Calculated properties

## monolayer of MoS2, one impact of a neutral 15 eV Ar atom, incident along the normal, aimed at a point 0.1 Å from the highest atom, which is S, on a line that passes 0.10 Å from S at the top and 1.73 Å from Mo 1.6 Å below the top, slab at 0 K, depths below the host's highest atom, negative above it
r²SCAN molecular dynamics results
remark: one trajectory, not a mean
kinetic energy carried by the projectile 94.8 fs into the trajectory: 0.87 eV
kinetic energy carried by the projectile 124.6 fs into the trajectory: 1.18 eV
kinetic energy carried by the projectile 150 fs into the trajectory: 1.20 eV

## Ge(111)-Cl surface, reaction AsH3(g) + Cl* → AsH2* + HCl(g) (exchange with a surface group; the two bonds swap partners) at a surface Ge atom, 1.25 nm² slab cell
transition-state theory on rev-vdW-DF2//r²SCAN+rVV10 results
remark: not checked against measurements
log rate (base 10, s⁻¹ per free site) with the gas at 1 Torr as the initial state, at 300 °C: -10.7
log rate (base 10, s⁻¹ per free site) with the gas at 1 Torr as the initial state, at 400 °C: -8.9
log rate (base 10, s⁻¹ per free site) with the gas at 1 Torr as the initial state, at 500 °C: -7.4

## Pd impurity at the (10-12) symmetric tilt boundary with [1-210] tilt axis in hexagonal close-packed Ru, replacing ruthenium 1.9 Å from the grain-boundary plane, one solute atom for every 0.69 nm²
r²SCAN results
remark: this method missed its lab check
segregation energy relative to a substitutional site in bulk Ru (negative = favorable segregation): -0.08 eV

## elementary step Co(CO)2(NO)* + * → Co(CO)2* + NO* on Si-terminated CoSi2(111)
harmonic transition-state theory on rev-vdW-DF2 results
remark: this method missed its lab check on barriers; only an estimate, as no saddle converged; a reactant or product has no intact minimum
log10 of the backward rate constant in site⁻¹ s⁻¹ at 300 °C and unit coverages: 4.0